* unbroken Si–O bond near the interface of HfO2/SiO2 on (110) silicon, 1.0 Å into the amorphous SiO2 from interface 1, the upper (110) face of Si against SiO2, total charge 0, reaction: among the atoms of Si-O + H2O, a step that breaks O-H and forms O-H, O-Hf and Si-O: r²SCAN+rVV10 (remark: one path at one site in one model; may include a change elsewhere in the stack; not checked against measurements) reaction energy (final less initial state) 0.33 eV